Computed values

formula & space group & functional & result \\
\hline
RbPtGe$_2$Sb & #107 & r²SCAN+rVV10 & density 7.80 g/cm³; energy above competing phases 99 meV/atom; cohesive energy 3.91 eV/atom; states at Fermi level 0.36 per eV per atom \\
stumpflite (PtSb) & - & r²SCAN+rVV10 & density 12.74 g/cm³; energy above competing phases 12 meV/atom; cohesive energy 4.88 eV/atom; states at Fermi level 0.44 per eV per atom \\
Hf3GeO8 & I-42m & DFT-r2SCAN & density 9.43 g/cm³; energy above competing phases 12 meV/atom; cohesive energy 7.11 eV/atom \\
PbAc$_2$I$_2$ & #164 & rev-vdW-DF2 & density 6.90 g/cm³ \\
Si2(CN2)N2 & Aea2 & DFT-r2SCAN & density 2.23 g/cm³; energy above competing phases 85 meV/atom; cohesive energy 5.93 eV/atom \\
NiAuSn2 & P-3m1 & DFT-r2SCAN & density 10.48 g/cm³; energy above competing phases -27 meV/atom; cohesive energy 3.85 eV/atom; states at Fermi level 0.47 per eV per atom \\
Tl3InCl4 & Im-3m & r²SCAN+rVV10 & density 6.64 g/cm³; energy above competing phases 25 meV/atom; cohesive energy 3.02 eV/atom \\
Y$_3$ThP$_4$ & #139 & DFT-r2SCAN & density 5.48 g/cm³; energy above competing phases 4 meV/atom; cohesive energy 5.83 eV/atom; states at Fermi level 0.22 per eV per atom \\